First-principles data

- CaGeS2 (space group No. 26), at 600 K: DFT-r2SCAN median phonon mean free path for heat conduction 3.9 nm, median group speed of heat-conducting phonon modes 2.5 km/s, median heat-carrier lifetime 1.6 ps